Calculated properties

formula, theory, remark, high-frequency relative permittivity (ε∞), static dielectric constant
amorphous Si56Mg32Y12 oxide, r²SCAN+rVV10, a learned potential made the glass, 2.61, 7.31